{"formula": "(0001) surface of wurtzite CoO bearing 5.7 bridging OH groups per square nanometre, representing cobalt native oxide", "case": "reaction Hacac → acac* + H* (by O-H scission; Hacac = acetylacetone (enol)), simulation cell cross-section 1.40 nm²", "xc": "r2SCAN+rVV10", "d(H–O) of the new bond in the product [Å]": 0.97, "d(O–Co) of the new bond in the product [Å]": 2.02}
{"formula": "amorphous Al2O3 with 7.2 OH per 100 Å² of surface", "case": "reaction HCOOH → CHO2* + H*, simulation cell cross-section 1.11 nm²", "xc": "r2SCAN+rVV10", "remark": "one patch of a glass that a learned potential made; the slab has a lower form", "d(H–O) of the new bond in the product [Å]": 1.06}
{"formula": "hydroxylated m-ZrO2(-111) surface (4.5 bridging OH/nm²)", "case": "reaction BuPO3H2 → O2P(OH)Bu* + H* (by O-H scission; BuPO3H2 = butylphosphonic acid), simulation cell cross-section 1.33 nm²", "xc": "r2SCAN+rVV10", "remark": "the product is barely a minimum", "d(H–O) of the new bond in the product [Å]": 1.10, "d(O–Zr) of the new bond in the product [Å]": 2.10}
{"formula": "amorphous MoO3 with 4.1 OH per nm² (a model of molybdenum's native oxide)", "case": "reaction butanal → C4H7O* + H* (as an enolate), 1.46 nm² cell", "xc": "r2SCAN+rVV10", "remark": "one patch of a glass that a learned potential made", "d(H–O) of the new bond in the product [Å]": 0.98, "d(O–Mo) of the new bond in the product [Å]": 1.89}
{"formula": "non-crystalline RuO2 skin on Ru(0001) carrying 3.8 OH groups per nm² (native oxide of ruthenium, modelled)", "case": "reaction pyridine → C5H4N* + H* (by C-H scission), simulation cell cross-section 1.57 nm²", "xc": "r2SCAN+rVV10", "remark": "one patch of a glass that a learned potential made", "d(H–O) of the new bond in the product [Å]": 0.97}
{"formula": "SiO2(101) (α-cristobalite, OCH3 coverage 4.9 nm⁻²)", "case": "reaction aniline → NHPh* + H* (by N-H scission, opening one of the surface's Si-O bonds), simulation cell cross-section 1.63 nm²", "xc": "r2SCAN+rVV10", "d(H–O) of the new bond in the product [Å]": 0.98, "d(N–Si) of the new bond in the product [Å]": 1.73}
{"formula": "hydroxylated (0001) surface of hexagonal La2O3 with 10.0 OH groups per nm²", "case": "reaction aniline → NHPh* + H* (by N-H scission), simulation cell cross-section 1.20 nm²", "xc": "r2SCAN+rVV10", "remark": "the product is barely a minimum; the slab has a lower form; the surface has many forms, and lower ones may exist", "d(H–O) of the new bond in the product [Å]": 1.06, "d(N–La) of the new bond in the product [Å]": 2.84}
{"formula": "amorphous TiO2 with 4.1 OH per 100 Å² of surface", "case": "reaction Hacac → acac* + H* (by O-H scission; Hacac = acetylacetone (enol)), simulation cell cross-section 1.46 nm²", "xc": "r2SCAN+rVV10", "remark": "one patch of a glass that a learned potential made", "d(H–O) of the new bond in the product [Å]": 1.01, "d(O–Ti) of the new bond in the product [Å]": 1.98}
{"formula": "amorphous HfO2 with 6.7 OH per 100 Å² of surface", "case": "reaction Hhfac → hfac* + H* (by O-H scission; Hhfac = hexafluoroacetylacetone (enol)), simulation cell cross-section 1.19 nm²", "xc": "r2SCAN+rVV10", "remark": "one patch of a glass that a learned potential made", "d(H–O) of the new bond in the product [Å]": 0.99, "d(O–Hf) of the new bond in the product [Å]": 2.30}